First-principles data

compound & space group & functional & result \\
\hline
Na13Sn3Te2 & I4/mmm & DFT-r2SCAN & formation energy -0.49 eV/atom \\
MgNb2O3N2 & Cmcm & DFT-r2SCAN & formation energy -2.18 eV/atom \\
K2Lu3Zn6Ge4 & P-3m1 & DFT-PBEsol & lowest plasma frequency of any direction 0.36 eV; highest plasma frequency of any direction 3.80 eV; root-mean-square Fermi velocity 4.64 10⁵ m/s; resistivity times mean free path 27.7 10⁻¹⁶ Ω m²; resistivity times mean free path, along the best axis 18.6 10⁻¹⁶ Ω m²; spin polarisation of the current, negative for the minority spin 0.0 % \\
Pb2SeI2 & P-3m1 & DFT-r2SCAN & electronic permittivity 7.90 \\